Calculated properties

Within DFT-HSE06, Ca on Ga's site next to Sn on Ga's site in wurtzite GaN (space group P63mc) (charge +1, spin 1/2, about C1 symmetry, nucleus: Ga with 4 N at 1.92 to 1.99 Å, 1.99 Å from the atom with the most spin) (remark: the isotropic part lacks core polarization) is found to have an isotropic ⁶⁹Ga hyperfine coupling a of -79.7 MHz and an axial ⁶⁹Ga hyperfine coupling b (A∥ = a + 2b) of -2.07 MHz.